With r²SCAN, harmonic, we obtain for BaCu2S2 (I4/mmm) (element: Cu) a lowest zone-center optical phonon frequency from r2SCAN (imaginary modes shown as negative) of 73 cm-1, a highest q = 0 phonon frequency from the analytic part of the r2SCAN dynamical matrix of 296 cm-1, a lowest cell-doubling phonon frequency (r2SCAN, negative if imaginary) of 50 cm-1, a wavenumber of the largest imaginary mode at the r²SCAN level (written as negative, 0 if absent) of 0 cm-1, a highest frequency in the r²SCAN phonon dispersion of 296 cm-1 and a centre of gravity of the r²SCAN vibrational density of states of 142 cm-1.